single H trapped at an O vacancy in amorphous In–Ge–O with an In:Ge cation ratio of 5:1, one H–Ge bond (1.53 Å) and one H–In bond (2.43 Å), first O neighbour of H at 2.37 Å, defect in the +1 charge state
functional: DFT (r2SCAN)
remark: a learned potential made the glass; this method's wavenumbers just missed their lab check
largest harmonic wavenumber of the hydrogen vibrations: 2103 cm^-1
net Bader charge of H: -0.36 e

H diffusing along the (11-23)[1-100] STGB of hcp Ru
functional: DFT (r2SCAN)
remark: this method missed its lab check
energy penalty for substitutional occupancy by H relative to its most stable state there: 1.31 eV
excess energy of H on an interstitial site over the most favorable H configuration there: 0.00 eV

F on O's site in amorphous In-Ga-Zn oxide (In:Ga:Zn = 3:1:2), at an O site originally bonded to In at 2.07 Å, In at 2.13 Å, In at 2.15 Å
functional: DD-PBE0
remark: a learned potential made the glass; not checked against measurements; one site in one model; includes a lasting rearrangement of the glass
Fermi level, counted upwards from the conduction band minimum, at which the ion takes two electrons and parts into a neutral O vacancy and a distant ion (charge +1): 0.63 eV

β-Si3N4(0001) with 6.0 NH2 and 6.0 NH per nm², band of the umbrella of CH3 bonded to N (2 modes per cell) at the reacting site before the step N-Hf(NH2)(NEtMe)2* + NH3 → N-Hf(NH2)2(NEtMe)* + HNEtMe (earlier: Hf(NEtMe)4 binds at N-H and loses NEtMe as HNEtMe, then NH3 replaces the grafted group's NEtMe with NH2, releasing HNEtMe), 1.5 nm² cell
functional: DFT-PBEsol
remark: such values missed their lab check in r2SCAN+rVV10
intensity-weighted ⟨ν̃_harm⟩: 1368 cm^-1

an extra Ta atom in amorphous Ni60Nb40, relaxed from the largest voids, mean over sites
functional: RPBE on r2SCAN geometries
remark: not checked against measurements; a learned potential made the glass
insertion energy relative to bulk Ta: 0.59 eV
E_sol at the TS of the minimum-barrier hop (vs. bulk Ta): 2.09 eV

m-ZrO2, (N(O) + N(O)) complex, charge -1, spin 1/2, on the O site with 4 Zr at a mean 2.21 Å and the O site with 4 Zr at a mean 2.21 Å, about Ci symmetry, nucleus: O with 4 Zr at 2.15 to 2.26 Å, 2.73 Å from the atom with the most spin, mean of 2 alike
functional: r2SCAN on HSE06 geometries
remark: this charge is never the stable one
nuclear quadrupole coupling constant of ¹⁷O: -0.73 MHz
∫(ρ↑ − ρ↓) dV over the atom's Voronoi cell: 0.006 electrons

gas-phase silylation MoHCp(CO)3 + Si2H6 → Mo(SiH3)Cp(CO)3 + SiH4
functional: ωB97M-V//ωB97X-D3(BJ)
remark: not checked against measurements
enthalpy barrier at 298 K with respect to the free reactants on the singlet potential energy surface: 273.1 kJ/mol

bare InAs(110), band of the In-N stretch of N bonded to two C and In (mixed with the skeletal bend at N bonded to two C and In; one mode per cell) at the reacting site after the step SiMe3(NMe2) → SiMe3* + NMe2*, 1.6 nm² cell
functional: r2SCAN+rVV10
remark: the product may have lower forms
harmonic frequency ω: 498 cm^-1
harmonic vibrational frequency upon H-to-D isotopic substitution: 440 cm^-1

ferroelectric Pca2_1 Hf0.5Zr0.5O2(001) film sandwiched between Ti-terminated TiN(111) electrodes under short-circuit conditions, 8 cation planes thick, ordered alloy, rock-salt TiN strained to fit the film, abrupt single-domain model, polarization counted from cubic fluorite, polarized from bottom to top, with one O moved from the film's outermost layer into the electrode at the top interface, one per 79 Å², neutral cell
functional: PBEsol with a finer k-mesh on r2SCAN+rVV10 geometries
remark: the same calculation in r2SCAN+rVV10 missed its lab check; an electrode reconstructed; the defect may be spread over several sites; the film became distorted at an interface
energy to transfer that O atom into the electrode: 0.32 eV

N solute at the Σ9 (114)[1-10] STGB in fcc Rh, interstitial, 3.26 solute atoms/nm²
functional: LAK + Landauer transport
remark: the same calculation in r2SCAN missed its lab check on pure metals' clean boundaries; may not be converged
segregation-induced change in GB specific resistance: 0.154 fΩ m²
resistance-area product: 0.554 fΩ m²
electron reflection coefficient R (mean): 57.0 %
area-normalized Landauer conductance: 1.029 ×10¹⁵ S/m²

clean Si(100)-p(2×2) surface with asymmetric dimers, Ta atom (bonded to 4 N, and to Si of the surface) of intact adsorbed Ta(NtBu)(NEt2)3, coverage 0.42 × 10¹⁴ cm⁻²
functional: r2SCAN on r2SCAN+rVV10 geometries
remark: at best metastable, as a reacted form is lower
initial-state Bader charge of Ta (no core hole): 2.23 e

(111) face of bare silver, ordered monolayer of the amine C8H19N (R-NH2 → RNH2*, R = octyl), 5.56 molecules/nm², 2 per cell
functional: rev-vdW-DF2
remark: this kind of calculation missed its lab check; such tilts were far too large; not every molecule is bonded to the surface
mean tilt angle θ of the tails relative to the surface normal: 23.5 deg